orthorhombic nickel monoboride [Cmcm, orthorhombic], -4.5% uniaxial strain along [010] / PBEsol / calculated band gap 0.00 eV; vs experimental value: unstrained NiB (Cmcm): band gap = 0 eV (metallic, no gap)